Hf<sub>3</sub>SiO<sub>8</sub> [I-42m, No. 121], gap: G0W0 by derived from HSE06, and from the Bethe-Salpeter equation (on r2SCAN's bands, from G0W0's gap), with any spin-orbit correction -> lowest bright exciton energy (incl. any SOC shift) 6.61 eV
AuNaGe [Pnma, No. 62] by r²SCAN -> modulus of rigidity (G) 23 GPa, E 62 GPa
tungsten digermanide (WGe<sub>2</sub>) [I4/mmm, No. 139] by r²SCAN -> frequency increase Δω of the highest Raman mode on a linear contraction of 1% 12.1 cm^-1
ZnCu<sub>2</sub>SiSe<sub>2</sub>S<sub>2</sub> [C2, No. 5] by harmonic phonons in HSE06 (as a correction to r2SCAN's) -> average phonon frequency (HSE06) 204 cm^-1, vibrational zero-point energy (ZPE) with the HSE06 hybrid functional 38.0 meV/atom, minimum phonon frequency over cell-doubling q-points from HSE06 (negative values denote imaginary frequencies) 55 cm^-1, phonon ω<sub>max</sub> (HSE06) 519 cm^-1
Ti(SeO3)2 [P21/c] by HSE06 with spin-orbit coupling -> offset of the lowest direct bandgap above the fundamental bandgap (HSE06 hybrid functional with spin–orbit interaction) 0.09 eV, SOC-induced band gap narrowing (HSE06) 0.00 eV
Nb<sub>2</sub>ZrC<sub>2</sub> [R-3m, No. 166] by r²SCAN -> ρ<sub>calc</sub> 7.29 g/cm³, signed distance to the hull of all other phases (positive above) 3 meV/atom, atomisation energy per atom 7.51 eV per atom, DOS at the Fermi level 0.23 per eV per atom
lacunar spinel Mo<sub>4</sub>AlS<sub>8</sub> [F-43m, No. 216] by r²SCAN -> 1/α at 30.4 nm (TDDFT) 25.8 nm, 1/α at 58.4 nm (TDDFT) 8.7 nm, TD-DFT reflectivity R at λ = 30.4 nm 0.23 %, TD-DFT reflectivity R at λ = 58.4 nm 27.4 %
V<sub>2</sub>Si<sub>2</sub>O<sub>7</sub> [P-1, No. 2], temperature: 300 by Boltzmann equation in PET-OMat, on a structure that the potential relaxed and DFT didn't (remark: without scattering by spins) -> average phonon thermal conductivity at room temperature from Boltzmann transport with an ML potential 8.03 W m⁻¹ K⁻¹, lattice thermal conductivity along the most conductive direction at room temperature from the Boltzmann transport equation with a machine-learned potential 9.47 W m⁻¹ K⁻¹, lattice contribution to the thermal conductivity at room temperature, minimized over direction (Boltzmann equation, ML interatomic potential) 7.16 W m⁻¹ K⁻¹, max-to-min anisotropy ratio of the phonon thermal conductivity at room temperature from BTE calculations with a machine-learned force field 1.32, isotropic average of κ<sub>l</sub> at room temperature in the absence of isotopic disorder (MLFF-based Boltzmann transport calculation) 8.04 W m⁻¹ K⁻¹, lattice contribution to the a-axis thermal conductivity at room temperature (MLFF + BTE) 7.64 W m⁻¹ K⁻¹
Co<sub>3</sub>Mn<sub>4</sub> [R-3, No. 148] by r²SCAN -> modulus of rigidity (G) 104 GPa, E 259 GPa
Bi<sub>2</sub>Ca (150) [Cmcm, No. 63] by r2SCAN+rVV10 -> surface energy σ 0.63 J m⁻²
Mg<sub>4</sub>TeSe<sub>2</sub>S [Pmn2<sub>1</sub>, No. 31], temperature: 300 by Boltzmann equation in r2SCAN -> lattice thermal conductivity (κ<sub>xx</sub> + κ<sub>yy</sub> + κ<sub>zz</sub>)/3 at room temperature (r2SCAN, BTE) 7.82 W m⁻¹ K⁻¹, smallest eigenvalue of the κ<sub>L</sub> tensor at room temperature (r2SCAN-BTE) 6.99 W m⁻¹ K⁻¹, κ<sub>ph</sub> anisotropy ratio (max/min, 300 K, r2SCAN-BTE) 1.23, mean phonon Γ/ω at room temperature (r2SCAN BTE) 0.90 %, wave-like tunneling fraction of the lattice thermal conductivity at room temperature from the Boltzmann transport equation with r2SCAN 1.36 %
BeZnTe<sub>2</sub> [I-42d, No. 122], temperature: 300 by HSE -> κ<sub>L</sub> along the highest-κ<sub>L</sub> direction (BTE, HSE06, 300 K) 16.53 W m⁻¹ K⁻¹, average lattice thermal conductivity without isotope scattering at room temperature from the Boltzmann transport equation using HSE06 17.17 W m⁻¹ K⁻¹, relative contribution of four-phonon processes to the scattering of heat-carrying modes at room temperature, from the Boltzmann transport equation with HSE06 8.9 %, Λ at κ<sub>cum</sub>/κ<sub>L</sub> = 0.5 (HSE06 phonon BTE, 300 K) 190.7 nm, lattice contribution to the a-axis thermal conductivity at room temperature (HSE06 + BTE) 16.53 W m⁻¹ K⁻¹, bb component of the lattice thermal conductivity tensor at room temperature (BTE with HSE06 force constants) 16.53 W m⁻¹ K⁻¹